{"compound": "the gas-phase oxidative addition Rh(hfac)(CO)2 + NH3 → RhH(hfac)(NH2)(CO)2", "system": "hfac: hexafluoroacetylacetonate", "method": "ωB97X-D3(BJ)", "Hirshfeld charge on Rh in the product [e]": 0.43}